DFT results

1. Ca₂CoO₂Br₂ (#156): r2SCAN+U+rVV10 maximum local magnetic moment 2.28 μ_B, magnetization 0.00 T, energy gain of the FM state over the most stable alternative spin configuration -3 meV per magnetic atom
2. LiCaSb (#62): HSE06 computed min. direct gap 1.21 eV